First-principles data

formula & symmetry & system & functional & remark & mean electron mass [m_e] & observed \\
\hline
Ge$_5$N$_8$Si & I-4, no. 82 & +1.5% biaxial strain in (001), no Poisson relaxation & LAK & - & 0.25 & - \\
PbCaTi2O6 & P4/mmm & - & r²SCAN & doubtful & 0.67 & - \\
CsRb3Se6 & Cm & -1.5% biaxial strain in the (001) plane & DFT-LDA & - & 0.51 & - \\
ScInO3 & R3c & at 9 GPa & AM05 & - & 0.40 & - \\
AsCa$_2$Cl & P3m1, no. 156 & - & PBE+D3 & doubtful & 0.73 & - \\
ZrGeSi2O8 & P2/m & +2% biaxial strain in the (100) plane, other dimensions held & DFT-LDA & - & 0.53 & - \\
scandium niobate & P-4m2, no. 115 & - & GGA-PBEsol & doubtful & 0.60 & - \\
Sr3O2S & P-3m1 & - & GGA-PBEsol & - & 0.46 & - \\
silver chromite & P2/m, no. 10 & - & rSCAN & - & 0.89 & - \\
MgO$_3$Zn$_2$ & Cmc2$_1$, no. 36 & +3% shear deformation between [010] and [100] & RPBE & - & 0.25 & - \\
magnesium tin nitride & I-42d, no. 122 & - & GGA-PBEsol & - & 0.13 & - \\
Cl$_3$CsCu$_2$ & Cmcm, no. 63 & biaxial ε$_∥$ = -0.8%, (001) plane & GGA-PBEsol & - & 0.39 & - \\
AlAs$_2$B$_4$N$_3$ & Cm, no. 8 & - & GFN1-xTB (tight binding) & doubtful: it relaxed to a cell whose proportions differ from the given one's by over 8% & 0.97 & - \\
S$_3$Se$_5$Sn$_4$ & Cm, no. 8 & +0.5% uniaxial deformation along [100] & PBE+D3 & - & 0.35 & - \\
WMoS2Se2 & - & sheet, +2.25% biaxial strain in its plane & GFN1-xTB (tight binding) & - & 0.47 & - \\
GeIn$_2$O$_7$Si & Cm, no. 8 & - & r²SCAN & - & 0.32 & - \\
m-hafnium oxide & - & biaxial ε$_∥$ = +1.5%, (001) plane & GGA-PBEsol & - & 1.35 & - \\
I$_6$K$_2$LiSb & Fm-3m, no. 225 & - & DFT-LDA & - & 0.32 & - \\
Pb$_6$S$_5$Se & P-3m1, no. 164 & biaxial ε$_∥$ = +1.5%, (0001) plane & GGA-PBE & - & 0.16 & - \\
BiLi$_2$NbO$_6$ & Amm2, no. 38 & -3% uniaxial deformation along [010] & LAK & doubtful & 0.70 & - \\
nitratine (NaNO3) & R-3c & - & r²SCAN & - & 2.46 & - \\
Mo$_3$O$_{12}$W & Pm, no. 6 & biaxial ε$_∥$ = -1.5%, (001) plane & GGA-PBE & - & 0.71 & - \\
Cd$_3$S$_5$SeZn$_3$ & Cm, no. 8 & - & GLLB-SC & - & 0.17 & - \\
MoSSe & Cm & -2.4% biaxial strain in the (100) plane & GFN1-xTB (tight binding) & doubtful & 0.89 & - \\
SSb$_4$Se$_5$ & - & nanosheet & GGA-PBE & - & 0.22 & - \\
MgO$_2$Sn & - & nanosheet, biaxial in-plane strain ε = +2% & DFT-LDA & doubtful: it relaxed to a cell whose proportions differ from the given one's by over 8% & 0.87 & - \\
hexagonal La2O2S & P-3m1 & - & r²SCAN & - & 0.97 & - \\
Ge$_2$MgO$_6$Zn & R3, no. 146 & - & TASK & - & 0.35 & - \\
Hf3ZrO8 & Amm2 & - & GGA-PBE & - & 0.87 & - \\
alpha-PbO2-type tin dioxide & - & - & r²SCAN & - & 0.21 & SnO2 (P42/mnm): electron mass = 0.3 m_e (density-of-states) \\
AlGa$_5$N$_6$ & R3, no. 146 & - & GGA-PBEsol & - & 0.20 & - \\
R-phase bismuth ferrite & - & biaxial ε$_∥$ = -1.5%, (0001) plane & GGA-PBE & doubtful & 6.76 & - \\